DFT results

Y4Hf3Zr3O18 in Cm by DFT (PBEsol) => hole eff. mass (directional harmonic avg.) 1.278 m₀
Li2AgAsI6 in R-3, at 4 GPa by SevenNet-l3i5 (machine-learned potential) => atomic volume 28.3 A^3/atom